Calculated properties

Calculations on Pd3Pb2Te2 in Pmmn, #59 with HSEsol yield a density of electronic states g(E) within roughly 0.4 eV on either side of the Fermi level of 0.247 states/eV per atom.
Calculations on Al substituting for Ge in A15 Mo3Ge in Pm-3n (12.5% Al) with DFT (r2SCAN) yield a density of electronic states g(E) within roughly 0.4 eV on either side of the Fermi level of 0.480 states/eV per atom.
With DFT (PBEsol), we obtain for a tin dopant on a germanium site in BaIn4Ge2 in P42/mnm, #136 (1/8 substitution) a density of electronic states g(E) within roughly 0.4 eV on either side of the Fermi level of 0.469 states/eV per atom.
Calculations on TaRhCu4 in F-43m, #216 with hybrid DFT (HSE06) yield a density of electronic states g(E) within roughly 0.4 eV on either side of the Fermi level of 0.218 states/eV per atom.